{"formula": "Ta(NtBu)(NEt2)3 adsorbed on fluorinated α-Al2O3(0001), with 15.3 bridging F per nm²", "case": "molecular adsorption, coverage 0.73 nm⁻²", "xc": "r2SCAN+rVV10", "closest-contact distance between adsorbate H and surface Al atoms not bonded to each other [Å]": 3.05, "largest Δd(Ta-N) on adsorption [Å]": -0.012}